Computed values

With HSEsol, we obtain for the (010) face of InTe (indium telluride) [C2/m] (6.7 Å film) (remark: doubtful: the step to a band edge, which was taken from another method's bands, may not hold here) an electron affinity χ of 4.7 eV.